Computed values

Crystal; Space group; System; Theory; Remark; Result
gas-phase reaction Al(CH3CH(CH2)CH3)2(dmap) → AlH(CH3CH(CH2)CH3)(dmap) + CH3C(CH2)CH3; -; dmap: 1-dimethylamino-2-propoxide; RPBE//PBE0-D3(BJ); the same calculation in ωB97M-V missed its lab check on main-group barriers; activation enthalpy ΔH‡ at 298 K, one step 158.1 kJ mol⁻¹
orthorhombic HfO2; Pca21; H–H complex (H_i–H_i), most favourable atomic arrangement for each defect charge; r²SCAN; not checked against measurements; "minimum principal component of the elastic dipole tensor, charge state -2, Fermi level at the valence band maximum (positive for expansion) -0.5 eV; second-largest principal value of the elastic dipole tensor P_ij at q = -2 with the Fermi level at the valence band edge (positive sign for expansion) 10.8 eV; elastic dipole tensor, max. principal value (q = -2, E_F at VBM, > 0 for expansion) 19.1 eV"